[r2SCAN] monoclinic Mn₂Sb₃Te (space group Pm, monoclinic): sizes of spin moments (with spin-orbit coupling, Mn) = 3.78 μB